Task: estimate the r²SCAN molecular dynamics result for the recoil ejection of HfF from the surface of monoclinic-phase HfO2 (-111), bare, then loaded with HF at 0.8 per square nanometre (kick along the outward normal to the group HfF as a whole with ligands that it shared with its neighbours, which has 6 Hf-O and 1 F-Hf bonds to the surface and whose Hf lies 1.71 Å below the highest atom, 1.31 nm² cell at 0 K) (remark: not checked against measurements; may be off, as the trajectory didn't conserve energy well; it passes close to another atom; the threshold for a recoil of one of its atoms alone could be quite different).
Answer: threshold recoil energy (at which the Hf leaves as HfFO(OH)) 16.4 eV

Task: estimate the r²SCAN molecular dynamics result for the recoil ejection of AlF from the surface of fluorinated α-Al2O3(0001), with 15.3 bridging F per nm², then modified (O replaced by 2 F: 0.7 per nm²) (kick along the outward normal to the group AlF as a whole, which has 3 Al-F bonds to the surface and whose Al lies 1.63 Å below the highest atom, 1.37 nm² cell at 0 K) (remark: not checked against measurements; the threshold for a recoil of one of its atoms alone could be quite different).
Answer: threshold recoil energy (at which the Al leaves as AlF2) 17.5 eV

Q: What does r²SCAN molecular dynamics give for the recoil ejection of Ga from the surface of GaN(0001) with an Cl to top-Ga ratio of 3:4 (kick along the outward normal to the Ga atom, which has 3 Ga-N and 2 Ga-Cl bonds to the surface and lies 2.12 Å below the highest atom, 1.05 nm² cell at 0 K) (remark: not checked against measurements; may be off, as the trajectory didn't conserve energy well; it passes close to another atom)?
A: The threshold recoil energy (at which the Ga leaves as GaCl3) is 6.95 eV.

Task: estimate the r²SCAN molecular dynamics result for the recoil ejection of GeH from the surface of Si0.5Ge0.5(100)-2×1 passivated with one hydrogen atom per dimer atom (kick 50° from the outward normal at a random open azimuth to the group GeH as a whole, which has 2 Ge-Ge and 1 Ge-Si bonds to the surface and whose Ge lies 1.45 Å below the highest atom, 1.22 nm² cell at 0 K) (remark: not checked against measurements; it passes close to another atom; a weaker kick sends it skimming sideways, and might free it in the end).
Answer: threshold recoil energy 8.80 eV and ratio of the threshold recoil energy to the frozen-atom removal energy 1.46

Task: estimate the r²SCAN molecular dynamics result for the recoil ejection of SiHCl2 from the surface of hydrogen-terminated silicon (110) surface (one H per topmost atom) after uptake of 1.6 HCl per square nanometer (kick along the outward normal to the group SiHCl2 as a whole, which has 1 Si-Si bond to the surface and whose Si lies 1.09 Å below the highest atom, 1.25 nm² cell at 0 K) (remark: this method missed its lab check on differences between elements' cohesive energies; the threshold for a recoil of one of its atoms alone could be quite different).
Answer: threshold recoil energy 4.02 eV and ratio of the threshold recoil energy to the frozen-atom removal energy 1.44